{"compound": "ScF3(100), fivefold site", "system": "reaction Sc* + 3 F* + pyridine(g) → Sc vacancy + ScF3(py)(g) (py = pyridine) at a top Sc atom (originally bonded to 5 F), cell area 1.62 nm²", "method": "RPBE//r2SCAN+rVV10", "remark": "not checked against measurements; the vacancy's form may be peculiar to r2SCAN+rVV10", "overall reaction energy, normalised to the number of atoms removed [eV]": 3.39}
{"compound": "4H-silicon carbide", "system": "nearest-neighbor C(Si)–H(i) pair, 4H polytype, charge -1, Cs symmetry, local vibrational mode: the 3rd highest of 3, a bend or wag of H across its bond to C", "method": "DFT-r2SCAN", "harmonic vibrational frequency [1/cm]": 1357, "harmonic vibrational frequency of the deuterated defect (H → D) [1/cm]": 1013, "vibrational frequency in the harmonic approximation with the defect's C labelled as ¹³C rather than ¹²C [1/cm]": 1356, "wavenumber ν̃ in the harmonic approximation (C-13 replacing one C-12 atom 1.63 Å away from the defect's C) [1/cm]": 1355}
{"compound": "zincblende aluminum arsenide", "system": "Cu(Al) defect, N_defect = 1e20 cm^-3, charge state -2, free-carrier scattering omitted", "method": "HSE06 (partly with r2SCAN force constants) + T-matrix and Boltzmann transport", "remark": "the same calculation in r2SCAN missed its lab check on dopants that give free carriers; the defect's scattering is probably a little low", "lattice thermal conductivity at room temperature with defect scattering from force-constant changes only [W/(m K)]": 55.5}
{"compound": "zincite (zinc oxide)", "system": "As(O) defect, in the q = -1 charge state", "method": "DFT-r2SCAN", "4-atom average of the Zn net atomic charge (Bader) at 2.3 Å from the defect center [e]": 1.04, "Bader partial charge q on one zinc atom lying 3.1 Å from the defect center [e]": 1.28, "10-atom average of the O net atomic charge (Bader) at 3.4 Å from the defect center [e]": -1.27}